Formula; Space group; Case; Functional; Remark; Energy of formation [eV]
Nb3CN2; R32; neutral Nb vacancy (site 1 of 2), 48-atom cell, from the pure elements; DFT-PBEsol; -; 3.68
tungsten iron phosphide W2Fe3P; P63/mmc; neutral phosphorus vacancy defect, 36-atom cell, from the pure elements; DFT-PBEsol; -; 3.74
intermetallic PdSn6Bi2; P31m; neutral tin vacancy defect (2-fold site), 27-atom cell, from the pure elements; hybrid DFT (HSE06); doubtful: it includes the strain energy of another functional's geometry; 0.26
NpS; Pm-3m; neutral S vacancy, 32-atom cell, Np-rich; DFT (r2SCAN); doubtful: it includes the strain energy of another functional's geometry; 0.47
H2PbAlO2F3; P-1; neutral F interstitial, 36-atom cell, from the pure elements; DFT (LDA); doubtful: it includes the strain energy of another functional's geometry; -0.43
AlB2-type UB2; -; neutral boron vacancy defect, 36-atom cell, U-rich; r²SCAN+D4; doubtful: it includes the strain energy of another functional's geometry; 2.64
molybdenum rhodium phosphide MoRhP; Pnma; neutral rhodium vacancy defect, 24-atom cell, from the pure elements; PET-MAD-S 1.6 (machine-learned potential); -; 1.96
barium gold gallium germanide Ba2Au4GaGe3; P-4m2; neutral hydrogen interstitial, 30-atom cell, from the pure elements; hybrid DFT (HSE06); doubtful: it includes the strain energy of another functional's geometry; 0.21
Sr2Pd4Ge3Si; P-4m2; neutral Ge vacancy (5-fold site), 30-atom cell, from the pure elements; PET-OMAD-S (machine-learned potential); -; 1.85
WAlN2; P3m1; neutral W-on-Al antisite (site 1 of 2), 32-atom cell, from the pure elements; DFT-PBEsol; -; 2.47
Ga3Al3P5As; P2; neutral As-on-P antisite (site 3 of 3), 24-atom cell, from the pure elements; PET-OMat-S (machine-learned potential); -; 0.29
intermetallic La3InSn3; P-1; neutral indium vacancy defect, 28-atom cell, from the pure elements; DFT (r2SCAN); -; 1.01
lanthanum platinum germanide La8PtGe5; I-4; neutral germanium vacancy defect (site 2 of 2), 28-atom cell, from the pure elements; SevenNet-0 (machine-learned potential); -; 2.10
intermetallic Y2PdGa; Fm-3m; neutral antisite palladium on the gallium sublattice, 32-atom cell, from the pure elements; hybrid DFT (HSE06); doubtful: it includes the strain energy of another functional's geometry; -0.87
ordered Bi2S1.5Te1.5; Cm; neutral antisite sulfur on the tellurium sublattice (site 2 of 3), 30-atom cell, from the pure elements; r²SCAN+rVV10; doubtful: it includes the strain energy of another functional's geometry; -0.24
intermetallic Sr2AuIn3; Cm; neutral indium vacancy defect (site 2 of 3), 24-atom cell, from the pure elements; PET-OMat-S (machine-learned potential); -; 1.16
Ga7P6As; Cm; neutral antisite arsenic on the phosphorus sublattice (site 6 of 6), 28-atom cell, from the pure elements; DFT (LDA); doubtful: it includes the strain energy of another functional's geometry; 0.16
scandium zirconium tin carbide ScZrSnC; P-6m2; neutral tin self-interstitial, 32-atom cell, from the pure elements; DFT (r2SCAN); -; 4.08
intermetallic YPdSn; P31m; neutral antisite palladium on the yttrium sublattice, 27-atom cell, from the pure elements; GAM; doubtful: it relaxed to a cell whose proportions differ from the given one's by over 8%; 1.34
intermetallic Sc4AgZn5; P4/mmm; neutral hydrogen interstitial, 40-atom cell, from the pure elements; DFT (r2SCAN); -; -0.17
intermetallic ZrMoZn4; F-43m; neutral antisite zinc on the zirconium sublattice, 24-atom cell, from the pure elements; BEEF-vdW; -; 2.62
calcium tin sulfide Ca2SnS4; Ama2; neutral antisite tin on the calcium sublattice (8-fold site), 28-atom cell, from the pure elements; PET-MAD-S 1.6+D3(BJ) (machine-learned potential); -; 4.30
barium strontium tin oxide Ba4SrSn3O12; Im-3m; neutral antisite strontium on the barium sublattice, 40-atom cell, from the pure elements; PET-OMat-S (machine-learned potential); -; 0.31
intermetallic Ti3W; Cmcm; neutral antisite tungsten on the titanium sublattice (14-fold site), 32-atom cell, W-rich; hybrid DFT (HSE06); doubtful: it includes the strain energy of another functional's geometry; 0.21